Calculated properties

An O atom (in C6H18HfN3O3; bonded to C, O and Hf) of the adsorbed product of the step O-Hf(NMe2)3* + O3 → O-Hf(NMe2)2(NMeCH2-OOOH)* (earlier: Hf(NMe2)4 binds at O-H and loses NMe2 as HNMe2) on hydroxylated monoclinic HfO2(-111), with 2.3 terminal OH and 2.3 bridging OH per nm² (coverage 0.76 per nm²) was studied in HSE06 ΔSCF on r²SCAN+rVV10 geometries (remark: its lab check passed, but had no case like this; the product may have lower forms; less sure, as electrons probably drifted into a level that the hole pulls down), where its O 1s BE (vs. E_vac of the adsorbate-free surface, one-point calibration to experiment) equals 538.63 eV and its O 1s chemical shift referenced to the substrate's own O 1s line equals 3.43 eV.